{"compound": "WMo3Se3Te5", "space_group": "P3m1", "system": "Sb substituting for Se (site 2 of 3), 1 in 9", "method": "LAK", "computed widest gap near the Fermi level [eV]": 0.350, "computed gap between filled and empty levels [eV]": 0.000}
{"compound": "KYO₂", "space_group": "P6₃/mmc, no. 194", "system": "(112̄0) slab, 3.4 Å film", "method": "N12-SX", "computed band gap [eV]": 3.51}
{"compound": "BaPd2Sb2", "space_group": "P4/nmm", "system": "As substituting for Sb (4-fold site), 1 in 12", "method": "r2SCAN", "lattice constant a [Å]": 4.760, "lattice constant c [Å]": 10.71, "mean distance from the doped site to its 4 nearest neighbours [Å]": 2.630, "change in volume per atom [%]": -1.093}
{"compound": "Mo₃S₂SeTe₃", "space_group": "Cm, no. 8", "method": "HSE06", "computed widest gap near the Fermi level [eV]": 1.176, "computed gap between filled and empty levels [eV]": 1.176}
{"compound": "Na₂HfI₆", "space_group": "R3̄, no. 148", "system": "2D slab, 3 layers", "method": "mBEEF", "electron affinity [eV]": 4.27}
{"compound": "YNi4ZnSn2", "space_group": "R-3m", "system": "(11-20) surface, 10.5 Å film", "method": "LDA", "remark": "doubtful: it includes the strain energy of another functional's geometry", "surface energy [J/m2]": 1.75}
{"compound": "NiAgCu2In2", "space_group": "P3m1", "system": "(11-20) surface, 8.8 Å film", "method": "optPBE-vdW", "density of states within about 0.2 eV of the Fermi level [states/eV per atom]": 0.437}
{"compound": "Fe₆Pd₈CoNi", "space_group": "Cmmm, no. 65", "method": "r2SCAN", "density of states within about 0.4 eV of the Fermi level [states/eV per atom]": 0.582, "spin polarisation near the Fermi level [%]": -57.55, "largest spin moment on one atom [μB]": 3.328}
{"compound": "Zn₇Al", "space_group": "I4/mmm, no. 139", "method": "PBEsol", "volume [Å³/atom]": 14.4}
{"compound": "Mg₂Cd₃S₅", "space_group": "R3m, no. 160", "system": "Li_{Mg} (site 1 of 2), 1 in 8", "method": "PBEsol+D3(BJ)", "computed widest gap near the Fermi level [eV]": 1.593, "computed gap between filled and empty levels [eV]": 0.000}
{"compound": "ScRh₂CoC", "space_group": "P4/mmm, no. 123", "system": "Ir_{Rh}, 1 in 12", "method": "r2SCAN", "lattice constant a [Å]": 4.094, "lattice constant c [Å]": 3.760, "mean distance from the doped site to its 2 nearest neighbours [Å]": 2.051, "change in volume per atom [%]": 0.180}
{"compound": "AlTaC₂", "space_group": "P3m1, no. 156", "system": "Ga_{Al}, 1 in 9", "method": "HSE06", "remark": "doubtful: it includes the strain energy of another functional's geometry", "substitution energy [eV]": 1.50}